1. solid Ti2(C3H9NSi)2(C5H4Me)2Cl2 (C3H9NSi has SMILES C[Si](C)(C)[N-2]), molecular solid, P-421c, 4 f.u. per primitive cell: rev-vdW-DF2 closest intermolecular Cl···H contact 2.84 angstrom